First-principles data

With GGA-PBE, we obtain for spinel MnCr2S4 (Fd-3m) (remark: not the ground state) a mass per unit volume of 3.680 g/cc, a mean NN distance of 2.394 Å, a cell length a of 10.12 Å and a mean distance d_avg of the 4 nearest atoms from the Mn site of 2.382 Å. Experiment gives it a = 10.07 Å (spinel). With GGA-PBE, we obtain for melilite-type Ca2CoSi2O7 (collinear AFM, moments changing sign from one (100) plane to the next) a mass per unit volume of 3.239 g/cc and a mean NN distance of 1.789 Å.